Simulation summary

compound & system & functional & remark & result \\
\hline
a-TiO$_{2}$ (4.1 OH/nm²) & reaction O-H* + Ti(NMe2)4 → O-Ti(NMe2)3* + HNMe2 (Ti(NMe2)4 = tetrakis(dimethylamido)titanium) at a full inhibitor layer of bis(dimethylamino)dimethylsilane (bound by SiMe2(NMe2)2 + H* → SiC4H12N* + C2H7N; 2.0 per nm²), 1.46 nm² cell, gas at 10 Pa & transition-state theory on optB88-vdW//r²SCAN+rVV10 & not checked against measurements; one patch of a glass that a learned potential made; with estimated vibrations & log10 of the site-normalised net rate (s⁻¹) at 150 °C, parallel reactions not considered 1.0; log10 of the site-normalised net rate (s⁻¹) at 250 °C, parallel reactions not considered -0.4; log10 of the site-normalised net rate (s⁻¹) at 350 °C, parallel reactions not considered -1.3 \\
(0001) surface of β-Si$_{3}$N$_{4}$ with 6.0 OH and 6.0 NH groups per square nanometre & reaction N-H* + Hf(NO3)4 → N-Hf(NO3)3* + HNO3, 1.50 nm² cell, gas at 10 Pa & transition-state theory on ωB97M-V//r²SCAN+rVV10 & r2SCAN+rVV10 missed its lab check on sticking probabilities; includes a surface proton's move; other bonds change too; the slab has a lower form; with estimated vibrations & log10 of the site-normalised net rate (s⁻¹) at 150 °C, parallel reactions not considered -18.7; log10 of the site-normalised net rate (s⁻¹) at 250 °C, parallel reactions not considered -12.8; log10 of the site-normalised net rate (s⁻¹) at 350 °C, parallel reactions not considered -9.3; log10 of the site-normalised net rate (s⁻¹) at 450 °C, parallel reactions not considered -8.3 \\
a-Al$_{2}$O$_{3}$ (7.2 OH/nm²) & reaction O-H* + GaMe3 → O-GaMe2* + CH4 (GaMe3 = trimethylgallium) at a full inhibitor layer of (dimethylamino)trimethylsilane (bound by SiMe3(NMe2) + H* → SiC3H9* + C2H7N; 2.7 per nm²), 1.11 nm² cell, gas at 10 Pa & transition-state theory on optB88-vdW//r²SCAN+rVV10 & not checked against measurements; one patch of a glass that a learned potential made; the slab has a lower form; with estimated vibrations & log10 of the site-normalised net rate (s⁻¹) at 150 °C, parallel reactions not considered -4.8; log10 of the site-normalised net rate (s⁻¹) at 250 °C, parallel reactions not considered -4.3; log10 of the site-normalised net rate (s⁻¹) at 350 °C, parallel reactions not considered -3.9 \\
a-SiO$_{2}$ (4.1 OH/nm²) & reaction PhCOOH → C7H5O2* + H* (by O-H scission, opening one of the surface's Si-O bonds; PhCOOH = benzoic acid), 1.45 nm² cell, gas at 10 Pa & transition-state theory on ωB97M-V//r²SCAN+rVV10 & r2SCAN+rVV10 missed its lab check on sticking probabilities; one patch of a glass that a learned potential made; the product can fall back, so it assumes a further step that takes 1 s; the slab has a lower form; with estimated vibrations & log10 of the site-normalised net rate (s⁻¹) at 150 °C, parallel reactions not considered -9.3; log10 of the site-normalised net rate (s⁻¹) at 250 °C, parallel reactions not considered -9.4; log10 of the site-normalised net rate (s⁻¹) at 350 °C, parallel reactions not considered -10.0; log10 of the site-normalised net rate (s⁻¹) at 450 °C, parallel reactions not considered -10.5 \\
bare Cu(111) & reaction SiMe3(OMe) → SiMe3* + OMe* (SiMe3(OMe) = methoxytrimethylsilane), 0.88 nm² cell, gas at 10 Pa & transition-state theory on rev-vdW-DF2//r²SCAN+rVV10 & this method missed its lab check on sticking probabilities; the product can fall back, so it assumes a further step that takes 1 s; with estimated vibrations & log10 of the site-normalised net rate (s⁻¹) at 150 °C, parallel reactions not considered -16.5; log10 of the site-normalised net rate (s⁻¹) at 250 °C, parallel reactions not considered -16.1; log10 of the site-normalised net rate (s⁻¹) at 350 °C, parallel reactions not considered -15.8; log10 of the site-normalised net rate (s⁻¹) at 450 °C, parallel reactions not considered -15.6 \\
clean ruthenium (0001) surface & reaction Hf(MeCp)2Me(OMe) → C14H19HfO* + H* (by C-H scission; Hf(MeCp)2Me(OMe) = methoxo(methyl)bis(methylcyclopentadienyl)hafnium) at a full inhibitor layer of acetylacetone (enol) (bound by Hacac → C5H7O2* + ½ H2; 2.5 per nm²), less one molecule per cell,, 1.57 nm² cell, gas at 10 Pa & transition-state theory on optB88-vdW//r²SCAN+rVV10 & not checked against measurements; assumes that the H is carried off; with estimated vibrations & log10 of the site-normalised net rate (s⁻¹) at 150 °C, parallel reactions not considered -2.5; log10 of the site-normalised net rate (s⁻¹) at 250 °C, parallel reactions not considered -2.9; log10 of the site-normalised net rate (s⁻¹) at 350 °C, parallel reactions not considered -3.1 \\
bare W(110) & reaction AlCl3 → AlCl2* + Cl* at a full inhibitor layer of aniline (bound by aniline → C6H6N* + ½ H2; 2.0 per nm²), less one molecule per cell,, 1.48 nm² cell, gas at 10 Pa & transition-state theory on r²SCAN+rVV10 & not checked against measurements; the product can fall back, so it assumes a further step that takes 1 s; with estimated vibrations & log10 of the site-normalised net rate (s⁻¹) at 150 °C, parallel reactions not considered 3.1; log10 of the site-normalised net rate (s⁻¹) at 250 °C, parallel reactions not considered 2.5; log10 of the site-normalised net rate (s⁻¹) at 350 °C, parallel reactions not considered 2.1 \\
a-HfO$_{2}$ (6.7 OH/nm²) & reaction HfCl4 → HfCl3* + Cl* at a full inhibitor layer of bis(dimethylamino)dimethylsilane (bound by SiMe2(NMe2)2 + H* → SiC4H12N* + C2H7N; 1.7 per nm²), 1.19 nm² cell, gas at 10 Pa & transition-state theory on r²SCAN+rVV10 & not checked against measurements; includes a rearrangement of the surface; one patch of a glass that a learned potential made; the product can fall back, so it assumes a further step that takes 1 s; with estimated vibrations & log10 of the site-normalised net rate (s⁻¹) at 150 °C, parallel reactions not considered -10.8; log10 of the site-normalised net rate (s⁻¹) at 250 °C, parallel reactions not considered -8.5; log10 of the site-normalised net rate (s⁻¹) at 350 °C, parallel reactions not considered -6.9 \\
clean (100) surface of TiN & reaction [C4H10O3P]* + Ru(PhEt)(Et-chd) → [C4H10O3P]Ru(PhEt)* + Et-chd (Ru(PhEt)(Et-chd) = (1-ethyl-1,4-cyclohexadiene)(ethylbenzene)ruthenium) at a full inhibitor layer of butylphosphonic acid (bound by BuPO3H2 → PC4H10O3* + ½ H2; 5.6 per nm²), less one molecule per cell,, 1.78 nm² cell, gas at 10 Pa & transition-state theory on optB88-vdW//r²SCAN+rVV10 & not checked against measurements; from a constrained structure, not a true saddle; its electronic state is in doubt; the final products' energy is unknown; with estimated vibrations & log10 of the site-normalised net rate (s⁻¹) at 150 °C, parallel reactions not considered -60.5; log10 of the site-normalised net rate (s⁻¹) at 250 °C, parallel reactions not considered -49.2; log10 of the site-normalised net rate (s⁻¹) at 350 °C, parallel reactions not considered -41.5 \\
a-Ta$_{2}$O$_{5}$ (4.7 OH/nm²) & reaction C6H6N* + H2 → aniline + H* at a full inhibitor layer of aniline (bound by aniline + OH* → C6H6N* + H2O; 3.9 per nm²), 1.27 nm² cell, gas at 10 Pa & transition-state theory on rev-vdW-DF2//r²SCAN+rVV10 & r2SCAN+rVV10 missed its lab check on layers' densities and losses; one patch of a glass that a learned potential made; the loss may only thin the layer; the slab has a lower form & log10 of the site-normalised net rate (s⁻¹) at 150 °C, parallel reactions not considered -12.4; log10 of the site-normalised net rate (s⁻¹) at 250 °C, parallel reactions not considered -9.6; log10 of the site-normalised net rate (s⁻¹) at 350 °C, parallel reactions not considered -7.6; log10 of the site-normalised net rate (s⁻¹) at 450 °C, parallel reactions not considered -6.2 \\